DFT results

| Crystal | Case | Theory | Remark | ΔE_seg, most stable site, referenced to the like site in bulk NiAl (negative for binding) [eV] |
|---|---|---|---|---|
| substitutional Cl on the Al site at the Σ5(310)[001] symmetric tilt grain boundary of CsCl-type NiAl | boundary loaded with 1.29 solute atoms per nm² | RPBE | not checked against measurements | -1.83 |